First-principles data

| compound | case | functional | remark | PE vs. resting slab + distant projectile [eV] |
|---|---|---|---|---|
| Si(100)-(2×1), with one H on each dimer atom, after 3.4 exchanges per nm² of H for F | one impact of a neutral 25 eV Ar atom, incident along the normal, on a line that passes 1.44 Å from F 1.5 Å above the top and 1.75 Å from Si at the top, slab at 0 K, at the moment of the greatest force on the projectile | DFT-r2SCAN | not checked against measurements; one trajectory, not a mean | 8.77 |
| rearranged form of amorphous Si3N4 with NH2 and NH | one impact of a neutral 35 eV Ar atom, incident along the normal, aimed at a point 0.1 Å from the highest Si atom, on a line that passes 0.60 Å from H 0.7 Å above the top and 0.66 Å from N at the top, slab at 0 K, at the moment of the greatest force on the projectile | PBEsol on r2SCAN geometries | not checked against measurements; one trajectory, not a mean; a learned potential made the glass | 9.39 |
| m-HfO2(-111) fluorinated to 18.3 F atoms/nm² | one impact of a neutral 50 eV Xe atom, 0° incidence, line of flight 1.14 Å from F located 1.0 Å above the top and 1.30 Å from Hf located 0.5 Å under the top, surface temperature 0 K, at the frame of greatest force on the projectile | RPBE on r2SCAN geometries | not checked against measurements; one trajectory, not a mean | 21.44 |
| bare (100) face of Si0.5Ge0.5 reconstructed into a p(2×2) pattern of tilted dimers | one impact of a neutral 50 eV Ar atom, normal incidence, impact parameter 0.80 Å to a topmost Ge and 1.81 Å to a second Ge 1.5 Å below the top, T = 0 K, at maximum force on the projectile | RPBE on r2SCAN geometries | not checked against measurements; one trajectory, not a mean | 22.14 |